Compound; System; Functional; Remark; Result
Si; selenium-indium pair (Se_Si–In_Si), charge 0, spin 1/2, about C3v symmetry, nucleus: Si with 4 Si at 2.36 Å, 4.49 Å from the atom with the most spin, mean of 3 alike; PBEsol on HSE06 geometries; "probably depends on the cell's size; the isotropic part lacks core polarization"; "²⁹Si isotropic hf coupling (A_xx + A_yy + A_zz)/3 -12.8 MHz; axial spin-dipolar term b of the ²⁹Si A-tensor (A∥ = a_iso + 2b) 0.04 MHz"
GaP; hydrogen-magnesium pair (H_i–Mg_Ga), charge -1, spin 1/2, about Cs symmetry, nucleus: P with 4 Ga at 2.35 to 2.37 Å, 2.37 Å from the atom with the most spin; HSE; "this charge is never the stable one; the isotropic part lacks core polarization"; "weakest principal phosphorus-31 hyperfine coupling 160 MHz; middle principal phosphorus-31 HFC value by magnitude 164 MHz; ³¹P A-tensor principal component of greatest magnitude 210 MHz"
Ru on the Mo site at the (114)[1-10] symmetric tilt grain boundary in C11b MoSi2; one impurity atom per 0.81 nm²; GGA-PBEsol; "not checked against measurements; the fracture surfaces are metastable"; effect of solute on work of separation, per solute atom, Rice-Wang (positive = cohesion-enhancing, negative = embrittling), ground-state solute site on either fracture surface -0.66 eV
Si2H6 adsorbed on Si-terminated Mo3Si(110) precovered with 17.7 F per nm²; 1.35 nm² of surface per periodic cell; rev-vdW-DF2; "the surface itself rearranges; it may split as it lands"; "q_Bader(ads) 0.04 e; adsorbate-induced work function change -0.04 eV; highest harmonic vibrational frequency of the adsorbate 2173 cm⁻¹"
4H-SiC; interstitial fluorine atom adjacent to substitutional vanadium on the silicon site, 4H, q = +2, Si site (4 × C at 1.88–1.89 Å); r²SCAN; such values missed their lab check; "initial-state C 1s core-level binding-energy shift relative to the perfect crystal (single atom 2.0 Å from the defect center, lower value of the 2 inequivalent sites at that distance) 1.07 eV; average initial-state C 1s core-level shift (CLS, binding-energy scale) from pristine bulk for 2 atoms in the shell 2.0 Å from the defect center, higher in value of the shell's 2 environments 1.15 eV; C 1s binding energy shift relative to defect-free bulk in the initial-state approximation (single atom 2.4 Å from the defect centre) 2.49 eV; C 1s binding energy shift relative to defect-free bulk in the initial-state approximation (single atom 3.0 Å from the defect centre) 2.32 eV; Si 2p binding-energy shift from the defect-free crystal in the initial-state approximation (average of 2 atoms 3.0 Å from the defect center) 0.79 eV; initial-state Si 2p core-level binding energy shift relative to the pristine crystal, averaged over 2 atoms at 3.2 Å from the defect center (lower value of 2 inequivalent site types at that distance) 1.02 eV"
the reaction NbCp(CO)4(g) + 4 SiH3Cl(g) → NbSi2(s) + 2 SiH2Cl2(g) + 5/3 CH3CCH(g) + 4 CO(g) + 19/6 H2(g); -; RPBE//rev-vdW-DF2; this method missed its lab check, putting depositions too far uphill; "electronic reaction energy ΔE_r 3.52 eV; reaction free energy at 200 °C with each gas at 1 bar -0.58 eV; reaction free energy at 300 °C with each gas at 1 bar -1.37 eV; reaction free energy at 400 °C with each gas at 1 bar -2.16 eV"
Pt(111)/wz-Al0.67Sc0.33N(0001)/Pt(111) heterostructure under short-circuit conditions; 8 cation planes, zigzag-chain alloy, strained fcc platinum electrodes, atomically sharp interfaces, single domain, Mo interlayer substituting the first metal plane of the top electrode, polarization pointing toward the top electrode; r²SCAN+rVV10; "not checked against measurements; an electrode reconstructed"; out-of-plane E-field in the film (negative if depolarizing) -1.8 MV/cm
adsorbate-free Rh(111); band of the antisymmetric B-F stretch of F bonded to B (one mode per cell) at the reacting site before the step F* + BF2* → BF3 (earlier: BF3 dissociates at its bond to F), cell covering 1.0 square nanometres; rev-vdW-DF2; not checked against measurements; IR intensity per cell with the field normal to the surface 2.7 km/mol
missing O atom near the interface of an Al2O3 film on GaN(0001); 4.8 Å into the amorphous Al2O3 from interface 1, the Ga face, (0001), of GaN against Al2O3, total charge +2, reaction: H in the O vacancy + H on a nearby anion → the vacancy + H2; HSE06 + transition-state theory with a kT/h prefactor; "one path at one site in one model; not checked against measurements"; "log10 k_f (k_f in s⁻¹, ZPE-corrected) at 125 °C -0.4; log10 k_f (k_f in s⁻¹, ZPE-corrected) at 400 °C 5.3; log10 of the ZPE-corrected reverse rate constant in s⁻¹ at 125 °C 9.5; log10 of the ZPE-corrected reverse rate constant in s⁻¹ at 400 °C 11.1"
Cl-terminated Ge(100)-(2×1) (one Cl per dimer atom); etch step (*Ge)2(*GeCl)GeCl + Br2(g) → (*Ge)2GeBrCl + *GeBrCl (Br2 breaking the Ge-Ge dimer bond), computational cell spanning 1.28 nm² in the surface plane; RPBE//r²SCAN+rVV10; "r2SCAN+rVV10 missed its lab check on barriers; a lower path may exist"; "ΔE‡ relative to the adsorbed reactants 1.15 eV; E_TS (relative to separated reactants) 1.28 eV; back-reaction barrier 0.77 eV"
bare tetragonal SrTiO3(001), SrO-ended; ordered monolayer of the carboxylic acid C19H38O2 (R-COOH → RCOO* + H*, R = octadecyl, H* on a surface anion), 3.3 molecules/nm², 1 per cell; optB88-vdW on rev-vdW-DF2 geometries; "this kind of calculation missed its lab check; such changes were mostly too negative"; ΔWF upon coating (vacuum-level offset, band bending not included) 1.52 eV
gas-phase dissociative ionization e⁻ + SbPhCl2 → SbCl2 + Ph⁺ + 2 e⁻; -; CCSD(T)//ωB97X-D3(BJ); not checked against measurements; minimum energy thermochemically required for the reaction at 0 K 11.21 eV